Simulation summary

formula	space group	functional	result
Ga3SiCN3	Pm	r2SCAN	net spin moment 0.0 μB/atom
Lu2Cu6In3GaO12	P-31m	r²SCAN+U	heat of formation -1.8 eV per atom